Calculated properties

Crystal	Symmetry	Case	Method	Remark	γ_surf [J m⁻²]
Cl5NiRb2(100) surface	I4mm, No. 107	film thickness 14.1 Å	PET-OMat-S (machine-learned potential)	-	0.11
CrNSiTi(11-20) surface	R3m, No. 160	film thickness 7.2 Å	r²SCAN	-	1.71
Fr5Br4I	Immm	(100) surface, 7.9 Å film	HSE	-	0.16
NiPd5(110) surface	P4/mmm, No. 123	film thickness 5.8 Å	DFT-LDA	doubtful: it includes the strain energy of another functional's geometry	2.31
CePPd(11-20) surface	P6_3/mmc, No. 194	film thickness 8.3 Å	PET-OMat-S (machine-learned potential)	-	1.12
Li2O(010) surface	Pnma, No. 62	film thickness 6.2 Å	PET-OMAD-S (machine-learned potential)	-	0.77
Au3GeSc4(10-10) surface	R-3m, No. 166	film thickness 6.8 Å	PET-MAD-S 1.6 (machine-learned potential)	-	1.31
NiPt5(010) surface	Cmmm, No. 65	film thickness 11.6 Å	GGA-PBEsol	-	2.12
La3Au2Si4	C2/m	(010) surface, 4.2 Å film	optB88-vdW	doubtful: it includes the strain energy of another functional's geometry	1.35
TaRu3Al2	P4/mmm	(110) surface, 6.5 Å film	rVV10	doubtful: it includes the strain energy of another functional's geometry	2.56
MgRhRuSi(110) surface	F-43m, No. 216	film thickness 12.6 Å	DFT-LDA	doubtful: it includes the strain energy of another functional's geometry	2.14
CrMoTa4(110) surface	P4/mmm, No. 123	film thickness 6.7 Å	HSE03	doubtful: it includes the strain energy of another functional's geometry	2.88
RuBiAs	P21/c	(010) surface, 9.7 Å film	SevenNet-0 (machine-learned potential)	-	0.74
Ca3Ga3Ge2Pd(10-10) surface	P-62m, No. 189	film thickness 17.9 Å	HISS	doubtful: it includes the strain energy of another functional's geometry	1.01
GaO4Ta(100) surface	C2/m, No. 12	film thickness 6.0 Å	HSE	-	1.81
GaLa4Zn3(11-20) surface	R-3m, No. 166	film thickness 10.4 Å	r²SCAN	-	0.81
HfMn2P2	I4/mmm	(100) surface, 5.7 Å film	r²SCAN	-	1.93
AgCu(101) surface	P4/nmm, No. 129	film thickness 8.3 Å	EAM (force field)	-	1.15
Zr5TiZn4	P4/mmm	(110) surface, 4.6 Å film	PET-OMAD-S (machine-learned potential)	-	1.63
Zr6AlO	R-3	(11-20) surface, 4.2 Å film	SevenNet-0 (machine-learned potential)	-	1.70
B2 ErZn(110) surface	Pm-3m, No. 221	film thickness 9.9 Å	MACE-MPA-0 (machine-learned potential)	-	1.02
BaZrN2	P4/nmm	(100) surface, 6.2 Å film	MACE-MPA-0 (machine-learned potential)	-	1.04
HfMoN2(100) surface	Pnma, No. 62	film thickness 10.9 Å	GGA-PBEsol	-	3.31
AgNi3SbSn2(010) surface	Cm, No. 8	film thickness 8.2 Å	HSE	doubtful: it includes the strain energy of another functional's geometry	1.02